Formula; System; Functional; Remark; Thermochemical threshold at 0 K [eV]
gas-phase dissociative ionization e⁻ + SiHMe2 → SiMe2 + H⁺ + 2 e⁻; -; ωB97M-V//ωB97X-D3(BJ); not checked against measurements; 16.13
gas-phase dissociative electron attachment e⁻ + GaMe(OMe)2 → Ga(OMe)2 + CH3⁻; -; ωB97M-V//ωB97X-D3(BJ); not checked against measurements; 3.21
appearance of S⁺ from gaseous WOS under electron impact (co-products: WO + 2 e⁻); -; B2GP-PLYP-D3(BJ)//ωB97X-D3(BJ); "not checked against measurements; a ground state's spin is unsure"; 15.21
gas-phase dissociative ionization e⁻ + Mo(NtBu)2Br → Mo(NtBu)2⁺ + Br + 2 e⁻; -; B2GP-PLYP-D3(BJ)//ωB97X-D3(BJ); "not checked against measurements; spin-contaminated"; 10.72
dipolar dissociation (DD) channel e⁻ + GeFBr2 → F⁻ + [GeBr2]⁺ + e⁻ (gas phase); -; ωB97M-V//ωB97X-D3(BJ); not checked against measurements; 9.53
the gas-phase ion-pair formation e⁻ + AlBr3(NHMe2) → AlBr2(NHMe2)⁺ + Br⁻ + e⁻; -; PBE0-D3(BJ)//ωB97X-D3(BJ); not checked against measurements; 7.15
loss of Cl⁻ from CCl2I2 on gas-phase electron attachment to leave neutral CClI2; -; r2SCAN-D4//ωB97X-D3(BJ); not checked against measurements; -0.93
W(OH)(g) + e⁻ → W(g) + OH⁻(g); -; B2GP-PLYP-D3(BJ)//ωB97X-D3(BJ); "not checked against measurements; includes a large, rough spin-orbit shift; a ground state's spin is unsure"; 2.90
gas-phase electron-impact dissociative ionization As(NH2)2 + e⁻ → NH2⁺ + As(NH2) + 2e⁻; -; B2GP-PLYP-D3(BJ)//ωB97X-D3(BJ); "not checked against measurements; a ground state's spin is unsure"; 13.87
gas-phase dissociative electron attachment e⁻ + Mg(iPr)Cl → Mg(iPr) + Cl⁻; -; r2SCAN-D4//ωB97X-D3(BJ); not checked against measurements; 1.19
the gas-phase dissociative ionization e⁻ + TeHPh → TePh + H⁺ + 2 e⁻; -; r2SCAN-D4//ωB97X-D3(BJ); not checked against measurements; 16.16
the gas-phase dissociative electron attachment e⁻ + MoSF3 → MoSF2⁻ + F; -; r2SCAN-D4//ωB97X-D3(BJ); not checked against measurements; 2.80
the gas-phase ion-pair formation e⁻ + C6F6 → C6F5⁺ + F⁻ + e⁻; parent molecule: hexafluorobenzene; r2SCAN-D4//ωB97X-D3(BJ); "not checked against measurements; a ground state's spin is unsure"; 11.17
gas-phase dissociative ionization e⁻ + ZrCl2(NMe2)2 → ZrCl(NMe2)2 + Cl⁺ + 2 e⁻; -; r2SCAN-D4//ωB97X-D3(BJ); not checked against measurements; 18.23
gas-phase EI fragmentation SeOBr2 + e⁻ → [SeOBr]⁺ + Br + 2e⁻; -; CCSD(T)//ωB97X-D3(BJ); not checked against measurements; 10.90
the gas-phase ion-pair formation e⁻ + AuCl(CNMe) → AuCl⁻ + CNMe⁺ + e⁻; CNMe: methyl isocyanide; B2GP-PLYP-D3(BJ)//ωB97X-D3(BJ); not checked against measurements; 12.11
gas-phase ion-pair formation e⁻ + Mo(cod)(CO)2 → Mo(cod)(CO)⁻ + CO⁺ + e⁻; cod: 1,5-cyclooctadiene; r2SCAN-D4//ωB97X-D3(BJ); not checked against measurements; 14.96
capture of a free electron by vapor-phase ZnCl(OSiH3) with dissociation to ZnCl⁻ + SiH3O; -; B2GP-PLYP-D3(BJ)//ωB97X-D3(BJ); not checked against measurements; 2.34
gas-phase dissociative electron attachment e⁻ + WO(OMe) → W(OMe) + O⁻; -; CCSD(T)//ωB97X-D3(BJ); "not checked against measurements; a ground state's spin is unsure"; 6.29
gas-phase dissociative electron attachment e⁻ + RhMe2 → RhMe + CH3⁻; -; PBE0-D3(BJ)//ωB97X-D3(BJ); "not checked against measurements; a ground state's spin is unsure"; 2.39
gas-phase dissociative electron attachment e⁻ + GeMe3(NEt2) → GeMe2(NEt2)⁻ + CH3; -; ωB97M-V//ωB97X-D3(BJ); not checked against measurements; 1.94
electron-attachment-induced fragmentation of vapor-phase Ta(O)H2 into TaH2⁻ and neutral O; -; CCSD(T)//ωB97X-D3(BJ); "not checked against measurements; some of this molecule's thresholds have a large triples correction; a ground state's spin is unsure"; 7.55
gas-phase dissociative electron attachment e⁻ + Si(CH2tBu)Cl3 → Si(CH2tBu)Cl2 + Cl⁻; -; ωB97M-V//ωB97X-D3(BJ); not checked against measurements; 1.24
electron-attachment-induced fragmentation of vapor-phase ReOCl into ReCl⁻ and neutral O; -; PBE0-D3(BJ)//ωB97X-D3(BJ); "not checked against measurements; includes a large, rough spin-orbit shift"; 5.02